formula & system & functional & aluminum-27 nuclear quadrupole coupling eQV_zz/h [MHz] & Voronoi atomic spin population ρ [electrons] \\
\hline
w-aluminum nitride & Li$_{Al}$–S$_{N}$ pair, charge 0, spin 1/2, about Cs symmetry, nucleus: Al with 4 N at 1.89 to 1.90 Å, 2.82 Å from the atom with the most spin & PBEsol on HSE06 geometries & 1.77 & -0.001 \\